1. the gas-phase ion-pair formation e⁻ + HfI2 → HfI⁺ + I⁻ + e⁻: ωB97M-V//ωB97X-D3(BJ) (remark: not checked against measurements; spin-contaminated) thermochemical reaction threshold ΔE(0 K) 7.64 eV
2. gas-phase dissociative electron attachment e⁻ + AsEt → As + C2H5⁻: B2GP-PLYP-D3(BJ)//ωB97X-D3(BJ) (remark: not checked against measurements) thermochemical reaction threshold ΔE(0 K) 2.54 eV
3. dissociation of an isolated TaF2Cl2 molecule into TaFCl2 and F⁻ upon capture of a free electron: PBE0-D3(BJ)//ωB97X-D3(BJ) (remark: not checked against measurements; a ground state's spin is unsure) thermochemical reaction threshold ΔE(0 K) 2.58 eV
4. gas-phase dissociative ionization e⁻ + EtCpH → C5H5 (SMILES [C]1=CC=CC1) + C2H5⁺ + 2 e⁻, parent molecule: 1-ethylcyclopentadiene: r²SCAN-D4//ωB97X-D3(BJ) thermochemical reaction threshold ΔE(0 K) 12.45 eV
5. gas-phase dissociative electron attachment e⁻ + GaMe2(NMe2) → GaMe2⁻ + NMe2: ωB97M-V//ωB97X-D3(BJ) (remark: not checked against measurements) thermochemical reaction threshold ΔE(0 K) 2.42 eV
6. dissociation of an isolated GeF2I2 molecule into GeF2I and I⁻ upon capture of a free electron: PBE0-D3(BJ)//ωB97X-D3(BJ) (remark: not checked against measurements) thermochemical reaction threshold ΔE(0 K) -0.44 eV
7. gas-phase EI fragmentation pathway Si5H12 + e⁻ → [Si(SiH3)3]⁺ + SiH3 + 2e⁻: B2GP-PLYP-D3(BJ)//ωB97X-D3(BJ) (remark: not checked against measurements) thermochemical reaction threshold ΔE(0 K) 10.28 eV
8. dissociative electron ionisation of an isolated HfHCl3 molecule giving neutral HfCl3, H⁺ and 2 outgoing electrons: PBE0-D3(BJ)//ωB97X-D3(BJ) (remark: not checked against measurements) thermochemical reaction threshold ΔE(0 K) 16.77 eV
9. the gas-phase dissociative electron attachment e⁻ + Pd(allyl)2 → Pd(allyl)⁻ (rearranged) + allyl: ωB97M-V//ωB97X-D3(BJ) (remark: not checked against measurements) thermochemical reaction threshold ΔE(0 K) 2.07 eV
10. dissociative electron ionisation of an isolated MoBr2(CO)4 molecule giving neutral MoBr(CO)4, Br⁺ and 2 outgoing electrons: r²SCAN-D4//ωB97X-D3(BJ) (remark: not checked against measurements) thermochemical reaction threshold ΔE(0 K) 14.31 eV
11. the gas-phase dissociative ionization e⁻ + ZrF4(PH3) → ZrF4⁺ + PH3 + 2 e⁻: PBE0-D3(BJ)//ωB97X-D3(BJ) (remark: not checked against measurements) thermochemical reaction threshold ΔE(0 K) 14.02 eV
12. dipolar dissociation (DD) channel e⁻ + RuCl3(OH) → [OH]⁻ + [RuCl3]⁺ + e⁻ (gas phase): ωB97M-V//ωB97X-D3(BJ) (remark: not checked against measurements) thermochemical reaction threshold ΔE(0 K) 10.58 eV
13. dissociative electron capture by P(NH2) to form P + NH2⁻ in the gas phase: ωB97M-V//ωB97X-D3(BJ) (remark: not checked against measurements; a ground state's spin is unsure) thermochemical reaction threshold ΔE(0 K) 2.55 eV
14. gas-phase ion-pair formation e⁻ + 1,4-C6H4F2 → C6H3F2⁺ (SMILES Fc1[c]cc(F)cc1) + H⁻ + e⁻, parent molecule: 1,4-difluorobenzene: B2GP-PLYP-D3(BJ)//ωB97X-D3(BJ) (remark: not checked against measurements) thermochemical reaction threshold ΔE(0 K) 13.56 eV
15. gas-phase dissociative ionization e⁻ + AuMe3(PMe3) → AuMe3 + PMe3⁺ + 2 e⁻: r²SCAN-D4//ωB97X-D3(BJ) (remark: not checked against measurements) thermochemical reaction threshold ΔE(0 K) 9.39 eV
16. the gas-phase dissociative ionization e⁻ + AsHI → AsH⁺ + I + 2 e⁻: CCSD(T)//ωB97X-D3(BJ) (remark: not checked against measurements) thermochemical reaction threshold ΔE(0 K) 11.49 eV